According to r2SCAN + SOC, Ba2CrHfO6 (I4/mmm) has a μ_orb of Cr (spins ∥ c) of -0.004 μ_B.
At the r2SCAN with HSE06 band edges level, Ba_i in BaZn2(PO4)2 (P2_1/c, No. 14) (optimal growth conditions for forming the defect) (remark: further charges may be stable) shows a defect formation energy at mid-gap of 1.05 eV.